4H-silicon carbide, complex of a vanadium-on-Si substitution and a Be-on-Si substitution, 4H polytype, charge -1, on the Si site with 4 C at 1.88 to 1.89 Å and the Si site with 4 C at 1.89 to 1.90 Å, atom: Be with 4 C at 1.86 to 2.05 Å, part of the defect by r²SCAN ΔSCF (remark: such values missed their lab check, which had only other elements) → Be 1s core-level binding energy shift relative to substitutional Be on the Si site in charge state -2 0.77 eV
BN in F-43m, Be on B's site next to Si on B's site, charge 0, atom: Be with 4 N at 1.62 to 1.66 Å, part of the defect by HSE06 ΔSCF on r²SCAN geometries (remark: such values missed their lab check, which had only other elements) → Be 1s core-level binding energy shift relative to substitutional Be on the B site in charge state -1 0.89 eV